DFT results

1. gas-phase reaction TaClF4 + HCl → TaCl2F3 + HF: ωB97X-D3(BJ) molar reaction entropy ΔrS at T = 298 K and p = 1 bar -3.0 J/(mol K), ZPE contribution to the enthalpy of reaction 4.1 kJ mol⁻¹
2. F/Si(100)-(2×1) with F-Si-Si-F dimers, etch step F(g) → F (on the site's neighbour Si), with the surface's Si-Si parted (the first reaction of F• near the Si-Si back bond of (*Ge)(*Si)(*SiF)SiF; Ge in place of one of the site's Si neighbours), 1.18 nm² cell: HSE06-D3(BJ)//r2SCAN+rVV10 (remark: not checked against measurements) energy of reaction (infinitely separated reactants to product) -3.10 eV